Computed values

An N atom (bonded to 2 C and Si, and to Hf of the surface) of intact adsorbed SiMe2(NMe2)2 on fluorinated monoclinic HfO2(001), with 7.6 bridging F per nm² (coverage 0.95 per nm²) was studied in PBEsol ΔSCF on r²SCAN+rVV10 geometries (remark: not checked against measurements; one of several forms of this termination; the surface is metastable, as it has a lower form), where its N 1s core-level shift with respect to N bound to 2 C and Si in gaseous bis(dimethylamino)dimethylsilane equals 0.90 eV.
The band of the rock of CH3 bonded to Si (mixed with the antisymmetric Si-C stretch of CH3 bonded to Si; the 2nd highest in wavenumber of 3 such; 2 modes per cell) at the reacting site after the step O-H* + SiMe3(NMe2) → O-SiMe3* + HNMe2 on (10$\bar{1}$0) surface of α-quartz SiO$_2$ bearing 7.6 vicinal silanols per nm² (supercell cross-section 1.3 nm²) was studied in r²SCAN+rVV10 (remark: the product may have lower forms), where its participation of the named motion in the band equals 57 %.
Within ωB97X-D3(BJ), the activated complex in the gas-phase protolytic reaction between Sn(CH$_3$)I$_3$ and HI that yields SnI$_4$ and CH$_4$ (singlet reaction channel) is found to have a r(Sn–C) for the bond being broken of 2.29 Å, a Mayer bond order of the breaking Sn–C bond of 0.71, a r(H–I) for the bond being broken of 1.95 Å, a Mayer bond order of the breaking H–I bond of 0.48, a distance between the Sn and I atoms of the bond being made of 3.15 Å and a Mayer's bond order for the nascent tin-iodine bond of 0.44.
Within a collision-limit estimate on ωB97M-V//PBE0-D3(BJ), the gas-phase reaction InH2(SiH3) → InH2 + SiH3 (remark: not checked against measurements) is found to have a log10 of the upper limit to the high-pressure-limit rate constant (s⁻¹) at 200 °C of -12.4, a log10 of the upper limit to the high-pressure-limit rate constant (s⁻¹) at 300 °C of -7.3 and a log10 of the upper limit to the high-pressure-limit rate constant (s⁻¹) at 400 °C of -3.8.
Within optB88-vdW//rev-vdW-DF2, CH$_3$C(ads) on Rh(100) (cell cross-section 1.16 nm^2) is found to have an integral formation energy per adsorbate at 0.9 nm⁻², CH$_4$(g)/H$_2$(g) references of 0.83 eV, an integral formation energy per adsorbate at 3.4 nm⁻², CH$_4$(g)/H$_2$(g) references of 0.84 eV, an integral formation energy per adsorbate at 5.2 nm⁻², CH$_4$(g)/H$_2$(g) references of 0.87 eV, an integral formation energy per adsorbate at 6.9 nm⁻², CH$_4$(g)/H$_2$(g) references of 0.91 eV, an integral formation energy per adsorbate at 7.7 nm⁻², CH$_4$(g)/H$_2$(g) references of 1.08 eV and an integral formation energy per adsorbate at 8.6 nm⁻², CH$_4$(g)/H$_2$(g) references of 1.23 eV.
A Si dangling bond (backed by two Si and one Ge, a centre of the Pb family) with B in place of the Si near the interface of SiO$_2$ on Si$_{0.75}$Ge$_{0.25}$(001) with the in-plane lattice parameter of the Si$_{0.75}$Ge$_{0.25}$ fixed to that of Si (located in Si$_{0.75}$Ge$_{0.25}$, interface 1 at a distance of 0.9 Å) was studied in HISS (remark: one site in one model; shallow levels aren't counted), where its most stable defect charge state with the Fermi energy at the valence-band maximum of Si$_{0.75}$Ge$_{0.25}$ equals 0.00 e and its most stable defect charge when the Fermi energy is at the bottom of the Si$_{0.75}$Ge$_{0.25}$ conduction band equals -1 e.
A Zn atom (bonded to 5 O; 2.42 Å from the defect) at an O vacancy holding two H (charge +2; as one H on metal and a hydroxyl; the missing O was bonded to 2 In and 1 Zn; nearest metals Zn at 1.9 Å, In at 2.0 Å, In at 2.0 Å, In at 3.2 Å and Zn at 3.9 Å) in indium zinc oxide (amorphous, 1 In per 2 Zn) was studied in LAK on r²SCAN geometries (remark: such values missed their lab check; a learned potential made the glass), where its ⁶⁷Zn quadrupole coupling constant (C_Q) equals -15.2 MHz.
Within r²SCAN + T-matrix and Boltzmann transport, N$_\text{O}$ in wurtzite zinc oxide (P6$_3$mc) (q = +1, S = 2/2, without phonon–carrier scattering, orientational average) (remark: this method missed its lab check on dopants that give free carriers; the defect's scattering is probably a little low; leaves out scattering by the defect's spin or reorientation; sensitive to a small gap between the defect's levels) is found to have a lattice thermal conductivity κ$_L$ (300 K, 1e17 defects/cm³) of 48.1 W/(m·K), a κ$_{lat}$(300 K) at a defect concentration of 1×10¹⁸ cm⁻³ of 47.8 W/(m·K), a lattice heat conductivity for 1 × 10¹⁹ defects per cubic centimeter at 300 K of 45.7 W/(m·K), a lattice thermal conductivity κ$_L$ (300 K, 1e20 defects/cm³) of 34.2 W/(m·K) and a κ$_L$ at 300 K with 1 × 10²¹ defects/cm³ of 14.5 W/(m·K).
aqueous [Mn(H2PO4)2(H2O)4] (octahedral, sextet, ligand bound by 2 phosphoryl O, protonated at phosphoryl O ×4; ligand, in any protonation state: phosphate) was studied in ωB97M-V/SMD//B3LYP-D4 with no outer waters, where its highest occupied orbital eigenvalue ε$_H$ equals -9.373 eV, its lowest unoccupied MO energy (orbital may be spatially diffuse) equals 0.498 eV, its Gibbs energy of solvation in a continuum solvent equals -218.4 kJ/mol and its dipole moment equals 13.96 D.
a single Ni adatom at a type-A step edge (square microfacet) of Pd(111) was studied in GGA-PBEsol (remark: the same calculation in r2SCAN+rVV10 missed its lab check on barriers), where its diffusion barrier for hops on the terrace above the step equals 0.140 eV, its diffusion barrier for hopping along the lower step edge equals 0.609 eV, its step-descent barrier by hopping, from the upper step edge equals 0.675 eV, its Schwoebel barrier for hopping over the step edge (descent saddle less terrace saddle) equals 0.548 eV, its downhill exchange barrier at the step, from the upper edge equals 0.318 eV and its Ehrlich–Schwoebel barrier for exchange (step-descent saddle energy minus terrace saddle energy) equals 0.191 eV.
a single Cr adatom on free-standing pristine monolayer 1H-MoS$_2$ under 6% biaxial tensile strain was studied in RPBE on r²SCAN+rVV10 geometries (remark: the same calculation in r2SCAN+rVV10 missed its lab check), where its −ΔE$_{ads}$ at the most stable site, relative to the free atom equals 1.45 eV and its energy of the transition state for crossing the sheet, with the free atom as zero equals -0.52 eV.
The reaction 1/2 H2(g) → H(surface) on initially bare Nb(110), after adsorbing 3.3 H per nm² (0.92 nm² cell) was studied in RPBE//r²SCAN+rVV10 (remark: r2SCAN+rVV10 missed its lab check), where its avg. reaction energy, zero to current coverage equals -0.83 eV and its ΔE$_r$ averaged over the coverage interval starting at 1.1 nm⁻² and ending at this coverage equals -0.84 eV.
Within r²SCAN+rVV10//rev-vdW-DF2, the reaction 22 TiSi(s) + Ti(N(CH3)2)4(g) → 11 TiSi2(s) + 8 TiC(s) + 4 TiN(s) + 12 H2(g) (remark: this method missed its lab check, putting depositions too far uphill) is found to have an electronic energy change of the reaction, ΔE of -8.14 eV, a reaction free energy at 200 °C with each gas at 1 bar of -16.77 eV, a reaction free energy at 300 °C with each gas at 1 bar of -17.99 eV and a reaction free energy at 400 °C with each gas at 1 bar of -19.24 eV.
Within RPBE on r²SCAN geometries, vacancy-mediated osmium diffusion in Ni$_2$Al$_3$ (P$\bar{3}$m1) (Al sublattice, paired with V_Al, rich limits at the elemental references or the onset of spontaneous vacancy formation, other compounds not considered) (remark: the same calculation in r2SCAN missed its lab check; diffusion in real samples may be far faster) is found to have an activation energy of diffusion with equilibrium vacancies, Ni-rich of 2.89 eV and an activation energy of diffusion with equilibrium vacancies, Al-rich of 3.88 eV.
Gd on Ga's site in β-Ga2O3 (C2/m) (octahedral Ga site, neutral, 1e20 defects/cm³, averaged over directions) was studied in PBEsol (partly with r²SCAN force constants) + T-matrix and Boltzmann transport (remark: the same calculation in r2SCAN missed its lab check), where its lattice thermal conductivity κ$_L$ at 300 K for a boundary mean free path of 20 nm equals 4.94 W/(m·K), its lattice thermal conductivity κ$_L$ at 300 K for a boundary mean free path of 100 nm equals 7.18 W/(m·K) and its lattice thermal conductivity κ$_L$ at 300 K for a boundary mean free path of 1000 nm equals 10.1 W/(m·K).
the fragmentation of surface-bound Si$_3$H$_8$ into SiH$_3$SiH$_2$ and SiH$_3$ adsorbates on Si-terminated TaSi$_2$(10$\bar{1}$2) after preadsorption of 7.9 × 10¹⁴ Br atoms/cm² (cell cross-section 1.53 nm^2) was studied in rev-vdW-DF2 (remark: this method missed its lab check on clean surfaces' barriers; the surface itself rearranges; an adsorbed state may be short-lived; it may split as it lands; the layer has a lower arrangement that the search missed; the layer rearranges into a higher form than its reference, and a lower one may exist; may include a further rebuilding of the surface; only an estimate, as no saddle converged), where its activation energy from the adsorbed reactant equals 2.59 eV.